Simulation summary

According to transition-state theory on rev-vdW-DF2//r2SCAN+rVV10, the reaction MoCl5 → MoCl4* + Cl* on amorphous SiO2 with 4.1 F per nm² (1.45 nm² cell, gas at 10 Pa) (remark: this method missed its lab check on sticking probabilities; one patch of a glass that a learned potential made; the slab has a lower form; with estimated vibrations) has a base-10 logarithm of the per-site net rate in s⁻¹ at 150 °C, assuming no competing reactions of -26.9, a base-10 logarithm of the per-site net rate in s⁻¹ at 250 °C, assuming no competing reactions of -22.0, a base-10 logarithm of the per-site net rate in s⁻¹ at 350 °C, assuming no competing reactions of -18.7 and a base-10 logarithm of the per-site net rate in s⁻¹ at 450 °C, assuming no competing reactions of -16.3.